Computed values

an O vacancy with added H near the interface of amorphous Hf0.5Zr0.5O2 on amorphous SiO2, 0.3 Å into the amorphous Hf0.5Zr0.5O2 from interface 1; DFT (r2SCAN) (remark: one site in one model; includes a wider rearrangement of the stack; its depth differs with its charge; not checked against measurements); binding energy of H relative to interstitial H at 4.0 Å into the amorphous SiO₂, positive for bound, EF at the a-Hf₀.₅Zr₀.₅O₂ CBM 1.70 eV